DFT results

formula  space group  method  remark  ΔE<sub>f</sub> [eV atom⁻¹]
Ga<sub>5</sub>PAs<sub>2</sub>Sb<sub>2</sub>  R3m  rVV10  doubtful: it includes the strain energy of another functional's geometry  -0.20
Tl2BaCd2O4  C2/m  r²SCAN  -  -1.29
Al<sub>2</sub>SeSH<sub>2</sub>  P1  r²SCAN+D3(BJ)  -  -0.61
Pt<sub>3</sub>Mo  I4/mmm  PBEsol  -  -0.30